Calculated properties

According to r2SCAN with HSE06 band edges, a tin-site vacancy in cubic SnMg$_{2}$ (growth conditions most conducive to defect formation) (remark: further charges may be stable) has an energy of formation for net charge +2 with the electron chemical potential at the VBM of 2.07 eV, an energy of formation for net charge +1 with the electron chemical potential at the VBM of 2.24 eV and an energy of formation for net charge 0 with the electron chemical potential at the VBM of 2.44 eV. According to r2SCAN with HSE06 band edges, an aluminum-on-germanium substitution in orthorhombic BaGe$_{2}$O$_{5}$ (No. 64) (Wyckoff position 8f (0, 0.17, 0.82), at the chemical potential limit most favorable to the defect) (remark: further charges may be stable) has an energy of formation for net charge 0 with the electron chemical potential at the VBM of 1.10 eV and an energy of formation for net charge -1 with the electron chemical potential at the VBM of 2.62 eV. At the r2SCAN+rVV10 with HSE06 band edges level, Cd vacancy in CdZn2Te3 (Cc) (in the growth that favours it most) (remark: further charges may be stable) shows an energy of formation for net charge +4 with the electron chemical potential at the VBM of 2.98 eV, an energy of formation for net charge +3 with the electron chemical potential at the VBM of 2.35 eV, an energy of formation for net charge +2 with the electron chemical potential at the VBM of 2.15 eV, an energy of formation for net charge +1 with the electron chemical potential at the VBM of 3.06 eV, an energy of formation for net charge -1 with the electron chemical potential at the VBM of 2.40 eV and an energy of formation for net charge -2 with the electron chemical potential at the VBM of 2.62 eV. At the r2SCAN with HSE06 band edges level, a zinc-site vacancy in monoclinic ZnTiB$_{2}$O$_{6}$ (No. 14) (growth conditions most conducive to defect formation) shows an energy of formation for net charge +2 with the electron chemical potential at the VBM of 2.25 eV, an energy of formation for net charge +1 with the electron chemical potential at the VBM of 2.94 eV, an energy of formation for net charge -1 with the electron chemical potential at the VBM of 4.96 eV and an energy of formation for net charge -2 with the electron chemical potential at the VBM of 6.11 eV. At the r2SCAN with HSE06 band edges level, interstitial Se in YSeF (P21/m) (in the growth that favours it most) shows an energy of formation for net charge +2 with the electron chemical potential at the VBM of 0.74 eV, an energy of formation for net charge 0 with the electron chemical potential at the VBM of 1.03 eV and an energy of formation for net charge -2 with the electron chemical potential at the VBM of 4.94 eV. At the r2SCAN+rVV10 with HSE06 band edges level, Te on I's site in Rb3Tl2I5 (C2/m) (site 2c at 0 0 0.5, in the growth that favours it most) shows an energy of formation for net charge +1 with the electron chemical potential at the VBM of 0.58 eV, an energy of formation for net charge 0 with the electron chemical potential at the VBM of 0.84 eV and an energy of formation for net charge -1 with the electron chemical potential at the VBM of 2.42 eV. According to r2SCAN+rVV10 with HSE06 band edges, interstitial tellurium in tetragonal ZnCd$_{3}$Te$_{4}$ (No. 121) (growth conditions most conducive to defect formation) has an energy of formation for net charge +2 with the electron chemical potential at the VBM of 1.63 eV, an energy of formation for net charge +1 with the electron chemical potential at the VBM of 1.47 eV, an energy of formation for net charge 0 with the electron chemical potential at the VBM of 1.78 eV, an energy of formation for net charge -1 with the electron chemical potential at the VBM of 4.48 eV and an energy of formation for net charge -2 with the electron chemical potential at the VBM of 6.07 eV. According to r2SCAN+rVV10 with HSE06 band edges, an aluminum-on-tin substitution in 4H-SnS$_{2}$ (growth conditions most conducive to defect formation) has an energy of formation for net charge +1 with the electron chemical potential at the VBM of 0.78 eV, an energy of formation for net charge 0 with the electron chemical potential at the VBM of 1.20 eV and an energy of formation for net charge -1 with the electron chemical potential at the VBM of 1.95 eV. According to r2SCAN with HSE06 band edges, a silicon-on-boron substitution in tetragonal Na$_{8}$CsB$_{21}$O$_{36}$ (No. 82) (8g position, fractional coordinates 0.12, 0.77, 0.17, growth environment where the defect forms most readily) has an energy of formation for net charge +1 with the electron chemical potential at the VBM of -3.47 eV, an energy of formation for net charge 0 with the electron chemical potential at the VBM of 2.27 eV and an energy of formation for net charge -1 with the electron chemical potential at the VBM of 7.60 eV. According to r2SCAN with HSE06 band edges, a strontium-site vacancy in antiferrodistortive TiSrO$_{3}$ (growth conditions most conducive to defect formation) (remark: further charges may be stable; By its imaginary polar vibration the perfect crystal would distort at 0 K, and these numbers are for the undistorted form) has an energy of formation for net charge +2 with the electron chemical potential at the VBM of 2.57 eV, an energy of formation for net charge +1 with the electron chemical potential at the VBM of 3.09 eV, an energy of formation for net charge 0 with the electron chemical potential at the VBM of 3.83 eV and an energy of formation for net charge -2 with the electron chemical potential at the VBM of 4.58 eV. At the r2SCAN+rVV10 with HSE06 band edges level, P on S's site in InGeS3 (P-31m) (in the growth that favours it most) shows an energy of formation for net charge +1 with the electron chemical potential at the VBM of 1.04 eV, an energy of formation for net charge 0 with the electron chemical potential at the VBM of 1.61 eV and an energy of formation for net charge -1 with the electron chemical potential at the VBM of 2.44 eV. At the r2SCAN with HSE06 band edges level, a lithium-on-magnesium substitution in rhombohedral ZnMgSeS (No. 160) (growth conditions most conducive to defect formation) (remark: further charges may be stable) shows an energy of formation for net charge 0 with the electron chemical potential at the VBM of 0.88 eV and an energy of formation for net charge -1 with the electron chemical potential at the VBM of 1.45 eV.